Computed values

crystal; case; theory; remark; log10 of the rate constant of crossing the barrier in s⁻¹ (400 °C); log10 of the rate constant of crossing the barrier in s⁻¹ (600 °C); log10 of the rate constant of crossing the barrier in s⁻¹ (800 °C); log10 of the rate constant of crossing the barrier in s⁻¹ (1000 °C)
stepped Si(001)-(2×1) with rebonded SB steps, Cl-terminated except at the reaction site; reaction CH3* + H* → CH4(g) (recombinative desorption) at two neighbouring rebonded atoms at a step's foot (Si-CH3 and Si-H), A = 4.73 nm² per surface cell; transition-state theory on rev-vdW-DF2//r²SCAN+rVV10; "r2SCAN+rVV10 missed its lab check on barriers; a state with two lone dangling bonds may have a lower, spin-polarized form"; -7.0; -2.3; 0.6; 2.6